Within r2SCAN with HSE06 band edges, Al<sub>2</sub>CS (#115) is found to have a p-type limit of E<sub>F</sub> − E<sub>V</sub> of 1.28 eV and an n-type doping limit (E<sub>CBM</sub> − E<sub>F</sub>) of -1.78 eV.

The (211) surface of Y2Mn2O7 (Fd-3m) (ending in half a plane of YMn over 2 O) was studied in r2SCAN+U, where its E<sub>surf</sub> equals 1.97 J/m².

Within DFT-r2SCAN, a substitutionally disordered alloy of La<sub>0.762</sub>Y<sub>0.238</sub>OF (#129) is found to have an average volume per atom of 15.5 Å3/atom.

Within DFT-r2SCAN, the (10-10) facet of Nb<sub>2</sub>RhAl<sub>3</sub> (#194) (Nb<sub>2</sub>Al termination above 2 Al) is found to have a displacement of surface niobium atoms away from the middle of the slab of -0.35 angstrom and a displacement of surface aluminum atoms away from the middle of the slab of 0.05 angstrom.

Within DFT-r2SCAN, MoSi2-type OsAl<sub>2</sub> is found to have a formation energy from the elements of -0.63 eV/atom.

The (101) facet of Ba<sub>2</sub>CuWO<sub>6</sub> (#139) (a half layer of Cu termination above BaO<sub>2</sub>) was studied in DFT-r2SCAN, where its displacement of surface copper atoms away from the middle of the slab equals -0.79 angstrom.

A Mg<sub>In</sub> center in MgIn<sub>2</sub>SnAs<sub>4</sub> (#121) (at the chemical potential limit most favorable to the defect) was studied in r2SCAN+rVV10 with HSE06 band edges, where its defect formation enthalpy with the Fermi energy at midgap equals 0.54 eV.

A N<sub>O</sub> center in BiScO<sub>3</sub> (#161) (at the chemical potential limit most favorable to the defect) was studied in r2SCAN with HSE06 band edges (remark: further charges may be stable), where its defect formation enthalpy with the Fermi energy at midgap equals 2.98 eV.

Within DFT-HSE06, the C<sub>Ga</sub>–H<sub>i</sub> center in GaN (remark: shallow levels aren't counted) is found to have a highest stable charge state of 2 e and a lower limit of the stable charge-state range of 0 e.

An isolated Mn impurity in epsilon-Cu<sub>3</sub>Sn (#59) was studied in DFT-r2SCAN (remark: it replaces Sn), where its solution energy at the solubility limit equals 0.26 eV, its volume change equals -6.0 Å³ per solute atom and its magnetic moment of the solute atom equals 4.1 μB.

Within DFT-HSE06, H vacancy hopping in rock-salt KH (q = +1) is found to have a hopping barrier ΔE<sub>m</sub> for the shortest site-to-site jump (4.00 Å) of 0.43 eV.

Within r2SCAN with HSE06 band edges, a Li<sub>Sr</sub> center in BaSr<sub>4</sub>Au<sub>2</sub>O<sub>8</sub> (#139) (remark: further charges may be stable) is found to have an E(0/1-) - E<sub>VBM</sub> of 0.63 eV and an E<sub>CBM</sub> - E(0/1-) of 2.38 eV.

The B<sub>Si</sub>–Ni<sub>i</sub> center in Si was studied in DFT-HSE06, where its μ<sub>spin</sub>(q = 0) equals 1 μB and its μ<sub>spin</sub>(q = -1) equals 0 μB.

A Te<sub>Se</sub> center in BaYCuTe<sub>2</sub>Se (#63) (at the chemical potential limit most favorable to the defect) was studied in r2SCAN+rVV10 with HSE06 band edges, where its E<sub>f</sub>(q = 0, E<sub>F</sub> = E<sub>VBM</sub>) equals 0.08 eV.

The (10-1) facet of BaSrCa<sub>2</sub>Se<sub>4</sub> (#10) (BaCaSe<sub>2</sub> termination above Se, from the bulk band edges) was studied in DFT-HSE06, where its E<sub>vac</sub> − E<sub>VBM</sub> equals 4.77 eV.

The (01-12) surface of CuTi2S4 (R-3m) (ending in S over S and Cu) was studied in DFT-r2SCAN, where its displacement of surface sulfur atoms away from the middle of the slab equals 0.25 angstrom.

Within DFT-r2SCAN, the (51-1) surface of Ba8SrMg2 (C2/m) (ending in Ba over Ba2Mg) is found to have an E<sub>surf</sub> of 0.32 J/m².

Within DFT-r2SCAN, an isolated Ta impurity in MnP-type NiGe (remark: it replaces Ni; with a chemical potential of -0.53 eV for the replaced atom) is found to have an enthalpy of dissolution of the solute from its elemental form of 1.05 eV.

The (10-14) surface of SrNi(SeO4)2 (R-3) (ending in O over O and O) was studied in r2SCAN+U, where its E − E<sub>VBM</sub> of occupied surface states equals 0.15 eV and its half the trace of the surface stress tensor (tensile positive) equals 0.8 N/m.

O on N's site in beta-Si3N4 (P63/m) was studied in DFT-r2SCAN (remark: the host may rearrange around O_N(-1); the host may rearrange around O_N(-3); some electrons of O_N(-3) may be the host's own), where its E(1-/3-) - E<sub>VBM</sub> equals 4.53 eV.

Within DFT-r2SCAN, CaCo2Ge2 (I4/mmm) is found to have a magnetization M of 0.00 μB per atom.

Within r2SCAN+rVV10, the (100) facet of YbPo (#225) (YbPo termination above YbPo) is found to have an E<sub>surf</sub> of 0.50 J/m².

The (010) facet of AgNiF<sub>5</sub> (#15) (a half layer of F termination above 3 F, from the bulk band edges) was studied in DFT-HSE06, where its CBM depth below vacuum equals 8.17 eV.

An O<sub>P</sub> center in Sr<sub>3</sub>AlP<sub>3</sub> (#64) (8f site at (0, 0.21, 0.4), most favorable growth conditions for the defect) was studied in r2SCAN+rVV10 with HSE06 band edges (remark: further charges may be stable), where its E<sub>f</sub>(q = +1, E<sub>F</sub> = E<sub>VBM</sub>) equals -0.24 eV and its E<sub>f</sub>(q = -1, E<sub>F</sub> = E<sub>VBM</sub>) equals 3.22 eV.

Within DFT-HSE06, the (001) facet of CsNH<sub>2</sub>SO<sub>3</sub> (#14) (a half layer of H termination above HO, from the bulk band edges) is found to have a CBM depth below vacuum of -0.02 eV.

F on Se's site in Ag2SnSe2S (Cmc21) was studied in r2SCAN+rVV10 with HSE06 band edges, where its E(1+/1-) - E<sub>VBM</sub> equals 0.63 eV and its E<sub>CBM</sub> - E(1+/1-) equals 0.18 eV.

Within r2SCAN with HSE06 band edges, a C<sub>O</sub> center in Tb<sub>3</sub>ONSe<sub>2</sub> (#12) (remark: further charges may be stable) is found to have a PL band width W(300 K) for hole capture by the -1 state of 0.41 eV.

The (11-1) facet of C<sub>10</sub>H<sub>8</sub>O<sub>6</sub>Zn (#15) (O (out of CO) termination above a half layer of H, a half layer of H, H, H, C (out of CO) and C, from the bulk band edges) was studied in r2SCAN+rVV10, where its E<sub>vac</sub> − E<sub>VBM</sub> equals 6.43 eV.

Within CCSD(T) embedded in RPA+, interstitial S diffusion in corundum Al<sub>2</sub>O<sub>3</sub> (q = +2) (remark: this method missed its lab check) is found to have a barrier to long-range migration in 3D of 2.30 eV.

The S<sub>N</sub>–Ti<sub>Al</sub> center in AlN was studied in DFT-HSE06, where its μ<sub>spin</sub>(q = +2) equals 0 μB, its μ<sub>spin</sub>(q = +1) equals 1 μB and its μ<sub>spin</sub>(q = 0) equals 2 μB.

A neutral Mn vacancy in Mn3Al5 (I4/mmm) (site 2a at 0 0 0, Mn-rich) was studied in DFT-r2SCAN, where its formation enthalpy equals 1.44 eV.

Within r2SCAN with HSE06 band edges, a Ca<sub>Bi</sub> center in Ca<sub>2</sub>BiO<sub>2</sub>(AsO<sub>4</sub>) (#36) is found to have an unpaired electron number in the q = +2 state of 1, an unpaired electron number in the q = +1 state of 0.00, an unpaired electron number in the q = 0 state of 1 and an unpaired electron number in the q = -1 state of 0.00.